DFT results

With r²SCAN+U, we obtain for Ca7BeMn8Te8O48(001) surface in P1 (remark: may be polar) a specific surface energy of 1.11 J/m². With r2SCAN, we obtain for the (310) surface of Sc4TiN4 in I4/m a specific surface energy of 1.46 J/m². With r2SCAN, we obtain for CaMg2Zr3N6(001) surface in Fddd a specific surface energy of 1.21 J/m². With r2SCAN, we obtain for Ca3Nb4O12F2(110) surface in C2/c a specific surface energy of 0.89 J/m². With r²SCAN+rVV10, we obtain for Y2MgTe4(210) surface in Pnma a specific surface energy of 0.62 J/m². With r²SCAN+D4, we obtain for Nb2S(10-11) surface in P63/mmc (remark: perhaps lowered by a distortion) a specific surface energy of 1.69 J/m². Calculations on the (010) surface of CsBa3Mg7Al9N16 in P1 with r2SCAN yield a specific surface energy of 1.24 J/m². Calculations on the (311) surface of Na2MgCl4 in Fd-3m with r²SCAN+rVV10 (remark: perhaps lowered by a distortion) yield a specific surface energy of 0.40 J/m². Calculations on GeSb4Te4(0001) surface in P-3m1 with r²SCAN+rVV10 yield a specific surface energy of 0.20 J/m². With r2SCAN, we obtain for the (01-12) surface of ScNbFeAl3 in R-3m a specific surface energy of 1.78 J/m². Calculations on the (101) surface of Ba2Pd3PtTl2In2 in Pm with r2SCAN yield a specific surface energy of 0.73 J/m². With r²SCAN+rVV10, we obtain for Bi10Se3(0001) surface in R-3m a specific surface energy of 0.22 J/m². Calculations on Zn4As2Se(103) surface in I-42d with r²SCAN+rVV10 yield a specific surface energy of 0.58 J/m². With r2SCAN, we obtain for V4Mo3Tc(213) surface in I4/mmm a specific surface energy of 3.30 J/m². Calculations on MgAl2SiP4(110) surface in Pmn21 with r2SCAN yield a specific surface energy of 0.84 J/m². With r2SCAN, we obtain for ZrNbGaGe3(10-1) surface in C2 a specific surface energy of 1.52 J/m². Calculations on Ho2ScHfB8(10-14) surface in P6/mmm with r2SCAN yield a specific surface energy of 2.34 J/m². Calculations on Pd3Pb(211) surface in Pm-3m with r2SCAN yield a specific surface energy of 1.29 J/m². Calculations on tungstia(01-12) surface in R3c with r2SCAN (remark: may be polar) yield a specific surface energy of 2.48 J/m². Calculations on the (110) surface of SnGe2Si in I-42d with r2SCAN yield a specific surface energy of 1.08 J/m². With PBEsol, we obtain for MoRe2B(021) surface in Cmcm a specific surface energy of 3.72 J/m². Calculations on PaVO5(210) surface in Pma2 with r2SCAN yield a specific surface energy of 0.73 J/m². With r2SCAN, we obtain for K4Li3Tl2Ga3F18(103) surface in Immm (remark: may be polar) a specific surface energy of 0.79 J/m². Calculations on Si15O8N14(310) surface in Cc with r2SCAN (remark: perhaps lowered by a distortion) yield a specific surface energy of 2.13 J/m².